Calculated properties

According to DFT-HSE06, CdZnGe$_2$O$_6$ (R3) has a net magnetic moment μ of 0.00 μ_B/atom.

According to DFT-HSE06, Ba$_3$Al$_2$Sb$_4$ (C2/c) has a net magnetic moment μ of 0.00 μ_B/atom.

At the r2SCAN0 level, CsAlO2 (P2/m) shows a net magnetic moment μ of 0.00 μ_B/atom.

At the DFT-r2SCAN level, In$_3$AsS$_2$ (Immm) shows a net magnetic moment μ of 0.00 μ_B/atom.

At the r2SCANh level, Na3Ag2AuS3 (Cmcm) shows a net magnetic moment μ of 0.00 μ_B/atom.

At the r2SCAN+rVV10 level, PbIn$_2$S$_4$ (Pnma) shows a net magnetic moment μ of 0.00 μ_B/atom.

According to r2SCAN+rVV10, Tl$_3$AsS$_3$ (R3m) has a net magnetic moment μ of 0.00 μ_B/atom.

At the HSE06+D3 level, MgGe$_4$Te$_2$ (R$\bar{3}$m) shows a net magnetic moment μ of 0.00 μ_B/atom.